Simulation summary

We ran rev-vdW-DF2 on TaGaOCl4 (space group No. 1) and found that its unit-cell edge length a is 3.879 Å, its lattice constant b is 6.427 Å, its length of lattice vector c is 7.068 Å, its theoretical density is 4.228 g/cc, its average distance from each atom to its closest neighbor is 2.340 Å and its average Cl nearest-neighbor distance is 2.396 Å. When a Pb-for-Mg substitution (Pb_{Mg}) in MgCu5 (space group No. 216) (substituted fraction x = 1/4) is calculated with DFT (r2SCAN), the unit-cell edge length a is 6.834 Å, the doped-site bond distance d_avg, averaged over the 16 nearest neighbours is 2.929 Å and the atomic volume change ΔΩ/Ω_0 is 2.331 %. We ran hybrid DFT (HSE06) on an As-for-Te substitution (As_{Te}) (site 2 of 2) in Mg2Cd2STe3 (space group No. 5) (substituted fraction x = 1/12) and found that its unit-cell edge length a is 13.96 Å, its lattice constant b is 6.337 Å, its length of lattice vector c is 6.343 Å, its doped-site bond distance d_avg, averaged over the 4 nearest neighbours is 2.685 Å and its atomic volume change ΔΩ/Ω_0 is -1.151 %. We ran DFT (PBEsol) on GdFe2 (space group No. 227) and found that its unit-cell edge length a is 7.120 Å. In the lab, GdFe2 (Fd-3m) shows a = 7.404 Å (MgCu2 type, X-ray diffraction).